Formula & Space group & Theory & Remark & E_mix (ref. TaCo3Al2 and TaNi3Al2, both P4/mmm) [meV per atom] \\
\hline
tetragonal Ta2Co3Ni3Al4 & I4/mmm & vdW-DF & doubtful: it includes the strain energy of another functional's geometry & 9.532 \\